(1 1 0) NaCl-type rubidium bromide surface, slab thickness = 9.9 Å by PBE => surface energy 0.19 J/m2
niobium nitride, slab cut parallel to the (10-10) plane, ~8 Å thick by PBE => density of states within about 0.2 eV of the Fermi level 0.468 states/eV per atom